a-GaZnO (Ga:Zn = 5:1), O atom (bonded to 2 Ga and 1 Zn; 3.92 Å from the defect) at an O vacancy with one H 2.2 Å away (charge -1; as H on metal; the missing O was bonded to 2 Ga and 1 Zn; the metals nearest to the vacant site are Ga at 1.4 Å, Ga at 1.6 Å, Zn at 2.4 Å, Ga at 2.7 Å and Zn at 3.1 Å) by r²SCAN (remark: such values missed their lab check; a learned potential made the glass; metals trap two of the electrons) => quadrupole coupling C_Q of ¹⁷O 5.89 MHz, field-gradient asymmetry η 0.32